DFT results

Zr<sub>4</sub>AlC<sub>2</sub> (space group P6<sub>3</sub>/mmc, No. 194) / r²SCAN / computed band gap: 0.00 eV